At the PET-OMAD-S (machine-learned potential) level, 4H-Cu (P63/mmc) (remark: without LO-TO splitting) shows a highest zone-center phonon frequency of 256 cm-1.
At the PET-OMAD-S (machine-learned potential) level, Rb2SnZn2Te4 (C2/m) shows a formation energy of -0.61 eV/atom.
According to PBEsol+DMFT, YVOSe2 (C2/m) (at 5 GPa) has a largest lasting moment of a d shell in the paramagnet of 2.141 μB and a largest instantaneous moment of a d shell of 2.475 μB.
At the PET-OMat-S (machine-learned potential) level, RhTa5 (C2/m, monoclinic) shows a formation energy of -0.21 eV/atom.
According to GGA-PBEsol, K2RbP (Fm-3m, cubic) (remark: doubtful) has a static dielectric constant of 20.0.
At the LDA level, ZnSbI (Cmcm, orthorhombic) shows a hole mass (harmonic mean over directions) of 0.177 m_e.
According to HISS+SOC, AgSr (R-3m, rhombohedral) has a theoretical band gap of 0.00 eV.
At the r²SCAN level, Ag3SO4F (P-43m, cubic) shows a density of 5.845 g/cm³, a mean distance to the nearest neighbour of 1.927 Å, a lattice constant a of 4.995 Å and a mean distance from the S site to its 4 nearest neighbours of 1.485 Å.
According to MACE-MPA-0 (machine-learned potential), CdZn6S7 (R3m) (remark: without LO-TO splitting) has a highest zone-center phonon frequency of 322 cm-1.
According to LDA, ordered Mg0.8Zn0.2O (I4/m, tetragonal) (remark: doubtful) has a hole mass (harmonic mean over directions) of 2.366 m_e.
At the GGA-PBEsol level, SrH2CdO2Cl2 (P3m1, trigonal) shows a shear modulus (Hill average) of 14.07 GPa, a Young's modulus (Hill average) of 38.13 GPa, an elastic constant C11 of 75.00 GPa, an elastic constant C12 of 44.36 GPa and an elastic constant C13 of 30.93 GPa.
At the GGA-PBEsol level, YLa2O3 (P-3m1, trigonal) (+2.4% biaxial strain in the (0001) plane, other dimensions held) shows a lowest optical phonon at the zone centre (negative if imaginary) of 101.1 cm⁻¹.
According to MACE-MPA-0 (machine-learned potential), In3AlP3As (Amm2) (remark: without LO-TO splitting) has a highest zone-center phonon frequency of 386 cm-1.
According to r2SCAN-L, CuGeF6 (P-1) has a largest spin moment on one atom of 0.779 μB.
According to optB88-vdW, Tl2ICl (Amm2) (+0.5% biaxial strain in the (001) plane) has a theoretical smallest direct gap of 1.720 eV.
According to GGA-PBEsol, Al6WO12 (R-3) has a bulk modulus of 228 GPa.